Calculated properties

[RPBE ΔSCF on r2SCAN+rVV10 geometries] pristine tungsten (110) substrate, C atom (bonded to H and 2 C, and to W of the surface; C-C 1.44 to 1.45 Å, C-surface W 2.52 Å; one of 2 alike) of intact adsorbed benzaldehyde, surface coverage 0.88 nm⁻² (remark: its lab check passed, but had no case like this): C 1s BE (vs. EF, one-point calibration to experiment) = 284.70 eV
[r2SCAN meta-GGA] rock salt MgO, defect pair of a nitrogen dopant on an oxygen site and a magnesium vacancy, Cs geometry, charge q = +1: N–O bond length at the defect = 1.319 angstrom, net μ_spin = 2 μ_B
[rev-vdW-DF2] the reaction SiH3CH3* → CH3* + SiH3* on Si-terminated TaSi2(10-12) precovered with 7.9 CH3 per nm², 1.53 nm² cell (remark: this method missed its lab check on clean surfaces' barriers; the surface itself rearranges; the layer rearranges into a higher form than its reference, and a lower one may exist; the layer has a lower arrangement that the search missed; the barrier may be too high, as the path starts above the reactants' lowest state; counts from the reactant's rearranged layer; the top may be too high, as its layer is in a higher form than the reactant's; further bonds break past the saddle): activation barrier for the back reaction starting from separately adsorbed products = 1.94 eV
[PBEsol on HSE06 geometries] wurtzite GaN, defect pair of a calcium dopant on a gallium site and a scandium dopant on a gallium site, charge +1, spin 1, about Cs symmetry, nucleus: Sc with 4 N at 2.02 to 2.08 Å, part of the defect, 4.84 Å from the atom with the most spin: Voronoi atomic spin population ρ = 0.004 electrons
[r2SCAN+rVV10 on r2SCAN geometries] initially bare Si(100), with buckled dimers (p(2×2)), after adding 13.5 F per nm², one impact of a neutral 35 eV Ar atom, incident along the normal, aimed at a point 0.1 Å from the highest Si atom, on a line that passes 1.30 Å from F 0.8 Å above the top and 1.50 Å from F 0.6 Å above the top, slab at 0 K (remark: not checked against measurements; one trajectory, not a mean): reaction energy for initial slab + free projectile → relaxed slab + outgoing species at rest = 2.51 eV
[HSE06 hybrid DFT] interstitial H close to the interface of Al2O3 on the As-terminated (001) surface of GaAs, 7.3 Å into the GaAs from interface 2, the lower As-terminated (001) face of GaAs against Al2O3, bonded to 1 As + 1 Ga at charge +1, bonded to 1 Ga at charge -1 (remark: one site in one model; a metastable level; this method missed its lab check): optical (vertical) defect level for charge 0 → +1, referenced to the valence band edge of GaAs = 0.77 eV, E_rel (q: 0 → +1, after the vertical transition) = 0.33 eV, offset ΔQ of the potential energy minima in the configuration coordinate diagram, +1/0 = 2.8 amu^½ Å
[HSE06 ΔSCF on r2SCAN+rVV10 geometries] α-cristobalite SiO2(101) surface with 4.9 single silanol groups per nm², O atom (in CHMnO2; bonded to C and Mn) of the adsorbed product of the step O-Mn(EtCp)* + HCOOH → O-Mn(O2CH)* + EtCpH (earlier: Mn(EtCp)2 binds at O-H and loses EtCp as EtCpH), surface coverage 0.61 nm⁻² (remark: not checked against measurements; the product may have lower forms): O 1s XPS chemical shift referenced to the O atom bonded to C in the free HCOOH molecule = -0.86 eV
[HSE06 on r2SCAN geometries] amorphous Ga-Zn oxide (Ga:Zn = 1:2), Zn atom (bonded to 4 O; 2.96 Å from the defect) at an O vacancy holding one H (charge -1; as H on metal; the missing O was bonded to 1 Ga and 3 Zn; nearest metals Zn at 1.3 Å, Ga at 1.7 Å, Zn at 2.0 Å, Zn at 2.1 Å and Zn at 3.2 Å) (remark: such values missed their lab check; a learned potential made the glass; it may ionize in a larger cell; metals trap two of the electrons, and in HSE06 such forms are almost never as stable as charge +1): ⁶⁷Zn NQCC (C_Q) = -27.0 MHz
[harmonic transition-state theory on r2SCAN+rVV10//rev-vdW-DF2] reaction Rh(MeCp)(chd)* + H* → Rh(chd)* + MeCpH* on Rh(211), MeCpH: 1-methylcyclopentadiene, chd: 1,3-cyclohexadiene (remark: the same calculation in rev-vdW-DF2 missed its lab check on barriers; the saddle is only one stage's, and another may be higher; a lower path, on which other bonds change too, may exist; DFT didn't follow the whole path; the slab's lower magnetic state isn't used): log10 of the backward rate constant in site⁻¹ s⁻¹ at 300 °C and unit coverages = -11.0
[r2SCAN ΔSCF on r2SCAN+rVV10 geometries] bare monoclinic HfO2(-111), surface Hf atom (bonded to 6 O, and to I of the adsorbate; 1.3 Å below the adsorbate-free surface's top heavy atom; one of 4 alike) beside reacted SiI4 (split into I3Si (on Hf and O) and I (on Hf)), coverage 0.76 per nm² (remark: its lab check passed, but had no case like this; its calibration, in a metal, may not carry over; other products may be lower; less sure for a transition metal in a compound): binding energy Eb of the hafnium 4f7/2 level with respect to the vacuum level of the surface without adsorbates (calibrated to one measured line) = 21.50 eV
[r2SCAN meta-GGA] hexagonal Ti2AlC (P63/mmc), He bound to the C vacancy, nearest neighbors of He: 3 Ti: minimum He-Ti distance = 1.92 angstrom, He offset from the closest perfect-lattice C position (a vacancy) = 1.68 angstrom
[rev-vdW-DF2] P_Se in free-standing monolayer 2H-WSe2 under 2% biaxial compressive strain (remark: depends on the cell's size; a carrier spreads over the cell; a lower bound, as the guest's own compounds aren't counted; not checked against measurements): E_f(q=0) under W-rich conditions with black P as the P reference = 0.58 eV, E_f(q=0) under Se-rich conditions with black P as the P reference = 1.30 eV
[PBEsol on HSE06 geometries] monoclinic ZrO2 (P21/c), Hf on Zr's site next to Ti on Zr's site, charge -1, spin 1/2, about C1 symmetry, nucleus: Ti with 7 O at 2.03 to 2.34 Å, part of the defect and with the most spin (remark: not checked against measurements): quadrupole coupling constant eQV_zz/h for titanium-47 = 53.4 MHz
[PBEsol ΔSCF on HSE06 geometries] bilayer of a-Al2O3 on top of a-InGaZn4O7, added N atom (bonded to 4 Zn at 1.88 to 1.93 Å; 2.1 Å into the amorphous InGaZn4O7 from the interface) at an O vacancy with added N (charge -1; 2.1 Å into the amorphous InGaZn4O7 from the interface) in a stack (remark: atoms' shifts narrowly missed their lab check; one small model of the interface): N 1s BE vs. amorphous InGaZn4O7 VBM (calibrated to one measured line) = 394.44 eV
[r2SCAN meta-GGA] Ir interstitial in a-Ga2O3, midgap Fermi level (remark: not checked against measurements; a learned potential made the glass): equilibrium charge state = 3 e
[HSE06 hybrid DFT] N_C defect near the polar-face SiO2/4H-SiC interface, Si-coordinated site (CN = 4) in 4H-SiC, d = 6.4 Å from interface 1, (0001) Si face in contact with SiO2 (remark: one site in one model): total spin moment in charge state +1 = 0.00 μ_B, nearest-neighbor distance of the N atom, to Si, charge state +1 = 1.900 angstrom, Q(N) from IAO analysis, charge state +1 = -0.91 e
[rev-vdW-DF2] solid Al2(C17H32N3)2(OMe)2(Me)2 (C17H32N3 has SMILES CCN(CC)C(=NC1CCCCC1)[N-]C1CCCCC1), molecular crystal, sp. gr. C2/c, Z(primitive) = 2: average length of the Al–N bonds = 2.005 angstrom, average length of the Al–O bonds = 1.890 angstrom, average length of the Al–C bonds = 1.987 angstrom, shortest intermolecular d(H···H) = 2.08 angstrom, shortest intermolecular carbon–hydrogen contact distance = 2.76 angstrom, shortest intermolecular d(C···C) = 3.40 angstrom
[TASK] O interstitial near the amorphous HfO2/monolayer MoS2 interface, 0.4 Å into the monolayer MoS2 from interface 1, bonded to 3 Hf at charge +1, bonded to 3 Hf at charge -2 (remark: one site in one model; includes a wider rearrangement of the stack; the defect moves or rebonds away from this site; not converged with the cell's size; its depth differs with its charge; the same calculation in HSE06 missed its lab check): ε(0/-2) − E_VBM (monolayer MoS2) = 1.59 eV
[G0W0@ωB97X-D3(BJ)//ωB97X-D3(BJ)] gaseous InCl(OtBu), name: (tert-butoxo)chloroindium (remark: not checked against measurements): IE of occupied level 1, numbered from the top with degenerate levels merged = 8.5 eV, IE of occupied level 2, numbered from the top with degenerate levels merged = 10.0 eV, IE of occupied level 3, numbered from the top with degenerate levels merged = 10.1 eV, IE of occupied level 4, numbered from the top with degenerate levels merged = 10.9 eV, IE of occupied level 5, numbered from the top with degenerate levels merged = 11.2 eV, IE of occupied level 6, numbered from the top with degenerate levels merged = 12.3 eV
[ωB97M-V on a saddle from the learned potential OrbMol-v2] abstraction reaction In(CH3)3 + Br → In(CH2)(CH3)2 + HBr in the gas phase (remark: not checked against measurements; DFT didn't confirm this saddle): relative electronic energy of the doublet TS (separated reactants = 0) = 33.1 kJ/mol
[LAK on r2SCAN geometries] amorphous In-Ga-Zn-O (In:Ga:Zn = 2:3:1), In atom (bonded to 6 O; 3.58 Å from the defect) at an O vacancy (charge 0; the missing O was bonded to 1 In and 2 Ga; nearest metals In at 1.6 Å, Ga at 1.8 Å, Ga at 2.1 Å, In at 2.9 Å and In at 3.6 Å) (remark: such values missed their lab check, which had only other elements; a learned potential made the glass; the sign means little, as η is near 1): ¹¹⁵In nuclear quadrupole coupling constant (C_Q) = 66 MHz
[LAK on r2SCAN geometries] a-Ga2O3, Ga atom (bonded to 6 O; 3.94 Å from the defect) at interstitial H (charge -1; as H on metal; nearest metals Ga at 1.7 Å, Ga at 1.8 Å, Ga at 2.6 Å, Ga at 2.9 Å and Ga at 3.2 Å) (remark: such values missed their lab check; a learned potential made the glass; usually not the lowest form at this charge): quadrupole interaction constant C_Q of the ⁷¹Ga nucleus = -21.2 MHz
[DD-PBE0 on HSE06 geometries] hexagonal La2O3, cobalt dopant on a lanthanum site, charge +1, spin 5/2, about C3v symmetry, nucleus: La with 7 O at 2.36 to 2.67 Å, 3.99 Å from the atom with the most spin, mean of 6 alike: Voronoi atomic spin population ρ = 0.004 electrons
[ωB97M-V//ωB97X-D3(BJ)] bimolecular gas-phase exchange ZrF4 + SiH2Cl2 → ZrHF3 + SiHCl2F: Eckart tunnelling factor κ at 100 °C for the highest TS = 1, Eckart tunnelling factor κ at 200 °C for the highest TS = 1, Eckart tunnelling factor κ at 300 °C for the highest TS = 1, Eckart tunnelling factor κ at 400 °C for the highest TS = 1